r2SCAN gives LaSc2Ni9 (P6_3/mmc) a density of states at the Fermi energy of 0.87 per eV per atom.
r2SCAN gives Mg3Ir3CuGa2 (P-62m) a density of states at the Fermi energy of 0.26 per eV per atom.
r2SCAN predicts that CaAg3Al2 (P6/mmm) has a density of states at the Fermi energy of 0.35 per eV per atom.
r2SCAN predicts that Ca3Au2In9 (Immm) has a density of states at the Fermi energy of 0.28 per eV per atom.
r2SCAN predicts that Fe2NiPt4Cu (P4mm) has a density of states at the Fermi energy of 0.64 per eV per atom.
r2SCAN predicts that Y2VPd9 (P4/mmm) has a density of states at the Fermi energy of 0.36 per eV per atom.
r2SCAN gives TiMo3Mn2B4 (Amm2) a density of states at the Fermi energy of 0.40 per eV per atom.
r2SCAN gives Cr4RuIr3 (I4/mmm) a density of states at the Fermi energy of 1.23 per eV per atom.
r2SCAN predicts that Ca2MgPt2Al3 (Cm) has a density of states at the Fermi energy of 0.43 per eV per atom.
r2SCAN predicts that YMg4Ru (Cmmm) has a density of states at the Fermi energy of 0.45 per eV per atom.
r2SCAN gives AgSb (P-1) a density of states at the Fermi energy of 0.33 per eV per atom.
r2SCAN predicts that ZrCu2 (Cmcm) has a density of states at the Fermi energy of 0.28 per eV per atom.
r2SCAN gives Hf5TaFe4 (P4/mmm) a density of states at the Fermi energy of 0.51 per eV per atom.
r2SCAN gives CrNi6Pt2 (C2/m) a density of states at the Fermi energy of 0.94 per eV per atom.
r2SCAN predicts that FeCo6 (R-3) has a density of states at the Fermi energy of 0.86 per eV per atom.
r2SCAN+rVV10 predicts that Ca5Au2Sb5 (C2/m) has a density of states at the Fermi energy of 0.31 per eV per atom.